## orthorhombic MnPtCr$_{2}$O$_{8}$ (Cmmm)
r²SCAN+U results
density of states at the Fermi energy including spin-orbit interaction: 0.25 per eV per atom

## rhombohedral Y$_{4}$TeS$_{2}$ (R$\bar{3}$m)
r²SCAN+rVV10 results
density of states at the Fermi energy including spin-orbit interaction: 0.33 per eV per atom

## tetragonal ScWRh$_{6}$ (P4/mmm)
DFT (r2SCAN) results
density of states at the Fermi energy including spin-orbit interaction: 0.57 per eV per atom
binding energy per atom relative to free atoms (SOC included): 5.89 eV per atom

## monoclinic RhPt$_{5}$B$_{3}$ (C2/m)
DFT (r2SCAN) results
density of states at the Fermi energy including spin-orbit interaction: 0.24 per eV per atom
binding energy per atom relative to free atoms (SOC included): 5.72 eV per atom